Ru(cyclo[CCHCHCHCH]) adsorbed on Ru(0001) precovered with 3.9 O per nm², simulation cell of 1.02 nm² in the surface plane by rev-vdW-DF2 -> shortest adsorbate-surface Ru-Ru bond length 2.36 Å, nearest-neighbour C_ads–Ru_surf distance 2.19 Å, adsorbate Ru–C bond length 1.98 Å, length of the longest C-C bond within the adsorbed species 1.49 Å